Calculated properties

DFT (r2SCAN) run on Sc6Rh2Pd [Fmmm] finished: states at the Fermi level per eV per atom of its element (Sc 3d) = 0.54, states at the Fermi level per eV per atom of its element (Rh 4d) = 0.29, states at the Fermi level per eV per atom of its element (Pd 4d) = 0.17
DFT (r2SCAN) run on Sr3InAlO6 [R-3c] finished: energy above hull = 9 meV/atom, cohesive energy = 5.44 eV/atom, density = 5.59 g/cm³